Calculated properties

crystal  symmetry  theory  remark  result
trigonal Os2FeK3O9  #164  r²SCAN+U  -  Drude plasma energy ħΩ_p 2.47 eV; root-mean-square Fermi velocity 2.90 ×10⁵ m/s; resistivity–mean free path product (ρλ) 24.5 ×10⁻¹⁶ Ω m²; ωp,min 0.66 eV; ħω_p (max) 2.99 eV; ρλ product along the best axis 16.7 ×10⁻¹⁶ Ω m²
MnIn2SeS3  P1  r²SCAN+rVV10  -  stiffness coefficient c44 25.3 GPa; stiffness coefficient c55 25.6 GPa; stiffness coefficient c66 25.8 GPa; stiffness coefficient c14 0.4 GPa; stiffness coefficient c15 -2.3 GPa; stiffness coefficient c16 2.6 GPa
tetragonal Ga2Cu2Ca  #129  r2SCAN  -  Ca-3d N(EF) per eV per Ca atom 0.45; Cu-3d N(EF) per eV per Cu atom 0.12; Ga-4s N(EF) per eV per Ga atom 0.051; Ga-4p N(EF) per eV per Ga atom 0.58
La17Al4V9N33  F-43m  r2SCAN  -  average volume per atom 15 Å^3/atom
monoclinic SnNiLa2N  #11  r2SCAN  -  mean interband ε″ (800–2500 nm) 21
BaPdCuGe2  I-4m2  r2SCAN  -  Drude plasma energy ħΩ_p 4.81 eV; root-mean-square Fermi velocity 5.80 ×10⁵ m/s; resistivity–mean free path product (ρλ) 13.2 ×10⁻¹⁶ Ω m²; ωp,min 4.47 eV; ħω_p (max) 4.97 eV; ρλ product along the best axis 11.4 ×10⁻¹⁶ Ω m²
rhombohedral PaCsN2  #166  r2SCAN  -  energy above the convex hull 0.0 meV atom⁻¹; cohesive energy 5.48 eV atom⁻¹; mass per unit volume 8.08 g/cm³; DFT+SOC formation energy -1.340 eV atom⁻¹
cubic HgNi  #221  r2SCAN  -  bulk modulus B 142 GPa
β-Mo2NdRbO8  -  HSE06  4f levels left out  calculated band gap 5.1 eV
tetragonal ZrLaAs  #129  r²SCAN+rVV10  -  stiffness coefficient c11 133 GPa; stiffness coefficient c12 81.3 GPa; stiffness coefficient c13 45.0 GPa; stiffness coefficient c33 118 GPa; stiffness coefficient c44 47.9 GPa; stiffness coefficient c66 68.6 GPa
monoclinic CdHF3  #14  r2SCAN  -  electron DOS mass mde 0.47 m0; conduction band effective density of states Nc at 300 K 8e+18 cm⁻³; CB1–CB2 separation 3.19 eV; effective mass (holes) 12 m0; valence-band density-of-states effective mass 13 m0; VB effective density of states at 300 K 1.2e+21 cm⁻³
Na6HgF8  Fm-3m  r2SCAN  -  zz component of the Na electric-field-gradient tensor in its principal axis system 0.174 ×10²¹ V/m²; EFG asymmetry parameter η at the Na site 0.49; absolute value of the nuclear quadrupole coupling constant of sodium 0.437 MHz; maximum sodium nuclear quadrupole resonance (NQR) frequency 0.227 MHz; zz component of the Hg electric-field-gradient tensor in its principal axis system 0.00 ×10²¹ V/m²